DFT results

r²SCAN predicts that an O atom (bonded to 1 Ga and 2 Zn; 3.27 Å from the defect) at interstitial H (charge +1; as a hydroxyl; nearest metals Zn at 2.5 Å, In at 2.6 Å, Ga at 2.6 Å, Zn at 2.6 Å and Zn at 2.8 Å) in a-InGaZnO4 (low density, 4.75 g/cc) (remark: such values missed their lab check; a learned potential made the glass; includes a lasting rearrangement of the glass) has a quadrupole coupling C_Q of ¹⁷O of 4.96 MHz and a field-gradient asymmetry η of 0.45.
LAK on r2SCAN geometries gives an O atom (bonded to 2 In, 1 Ga and 1 Zn; 2.77 Å from the defect) at an O vacancy (charge 0; the missing O was bonded to 3 In and 1 Ga; nearest metals Ga at 1.6 Å, In at 1.8 Å, In at 2.4 Å, In at 2.7 Å and In at 3.4 Å) in amorphous In-Ga-Zn oxide (In:Ga:Zn = 3:1:1) (remark: such values missed their lab check; a learned potential made the glass) a quadrupole coupling C_Q of ¹⁷O of 1.17 MHz.
LAK on r2SCAN geometries gives an O atom (bonded to 2 In and 1 Zn; 3.32 Å from the defect) at interstitial H (charge -1; as a hydroxyl; nearest metals Zn at 2.3 Å, Ga at 2.4 Å, Zn at 2.7 Å, In at 2.8 Å and Ga at 2.8 Å) in amorphous In-Ga-Zn oxide (In:Ga:Zn = 3:1:2) (remark: such values missed their lab check; a learned potential made the glass; it may ionize in a larger cell; metals trap two of the electrons, and in HSE06 such forms are almost never as stable as charge +1; includes a lasting rearrangement of the glass) a quadrupole coupling C_Q of ¹⁷O of 4.96 MHz.